According to PET-MAD-S 1.6 (machine-learned potential), Mg_Si⁰ (site 1 of 2) in Mg2Si in #189 (54-atom supercell, Mg-rich conditions) has a defect formation enthalpy ΔHf of 2.12 eV.
At the GGA-PBEsol level, V_Ta⁰ (next to 3 C and 3 N) in C2N3Ta5 in #187 (pure-element reservoirs, 40-atom supercell) shows a defect formation enthalpy ΔHf of 4.16 eV.